Q: What does r²SCAN + harmonic transition-state theory give for interstitial O diffusion in cubic Rh (Fm$\bar{3}$m) (p(O$_2$) = 1 bar, dilute-solution approximation, compound formation neglected) (remark: this method missed its lab check on diffusivities)?
A: The log10 of the permeability in atoms/(m s) (100 °C) is -17.2, the log10 of the permeability in atoms/(m s) (400 °C) is -1.5 and the log10 of the permeability in atoms/(m s) (800 °C) is 5.8.